First-principles data

- NbAsO₅ (P4/n, tetragonal), Ge replacing Nb (Ge(Nb)), substituted fraction x = 1/8: HSE06 calculated E_gap (HOMO-LUMO) 2.887 eV, net magnetic moment of the simulation cell (spin only) 1 Bohr magnetons, maximum site-projected spin moment 0.758 Bohr magnetons
- ordered Pd₄Te₀.₅Se₀.₅ (C2, monoclinic): HSE06 (remark: doubtful: it includes the strain energy of another functional's geometry) E_f -0.3 eV atom⁻¹
- Rb2Zn3S4 (Ibam), neutral Zn vacancy (site 1 of 2), 36-atom cell: r²SCAN+D3(BJ)-ATM net magnetic moment of the simulation cell (spin only) 2 Bohr magnetons, maximum site-projected spin moment 0.300 Bohr magnetons
- Cs₂CaSe₂ (C2/c, monoclinic), neutral Ca vacancy (V(Ca)), 30-atom cell, chemical potentials of the pure elements: PBEsol energy of formation 5.6 eV
- ScAl2CNO (R-3m), La substituting for Sc (next to 6 C), 1 in 6: PBEsol energy of substitution 3.3 eV
- Sr₃ZnPtO₆ (R3̄c, rhombohedral), Mg replacing Zn (Mg(Zn)), substituted fraction x = 1/4: r²SCAN+rVV10 energy of substitution -2.7 eV
- InSb₃S₂Te₄ (P1, triclinic), sheet, 2 layers thick: r²SCAN+D3(BJ) energy of cleavage 0.3 J/m^2
- La₄RhPd (P4/mcc, tetragonal), neutral O in an interstitial position (Oᵢ), 24-atom host supercell: N12 (remark: doubtful: the average over energy may be far from the value at the Fermi level itself, and can even change the other way) N(E) within ~0.4 eV of EF 1.254 states/eV per atom
- (101̄0) SrSiV₂O₈ surface (P3̄, trigonal), 13.8 Å thin film: rVV10 (remark: doubtful: it includes the strain energy of another functional's geometry) γ_surf 1.0 J/m^2
- (110) NbPd₃Zn₂ surface (P4/mmm, tetragonal), 6.0 Å thin film: optPBE-vdW calculated band gap Eg 0.0 eV
- (112̄0) La₃P₂S surface (P3̄m1, trigonal), 10.5 Å thin film: PBEsol calculated band gap Eg 0.0 eV
- (110) Y₅PdAl₄ surface (P4/mmm, tetragonal), 7.5 Å thin film: r2SCAN calculated band gap Eg 0.0 eV
- ZrTaC2 (P4/nmm), (100) surface, 9.6 Å film: r2SCAN (remark: doubtful) N(E) within ~0.2 eV of EF 0.383 states/eV per atom
- Mo₃Co (Pm3̄n, cubic), Mn replacing Co (Mn(Co)), substituted fraction x = 1/8: PBEsol N(E) within ~0.4 eV of EF 1.105 states/eV per atom, near-EF spin polarization -8.60 %, net magnetic moment of the simulation cell (spin only) 10.25 Bohr magnetons, maximum site-projected spin moment 1.641 Bohr magnetons
- LaRuIn₄ (Pmma, orthorhombic): r2SCAN calculated band gap Eg 0.0 eV
- VTa2NbC4 (R-3m), (11-20) surface, 4.6 Å film: r²SCAN+SOC WF 4.1 eV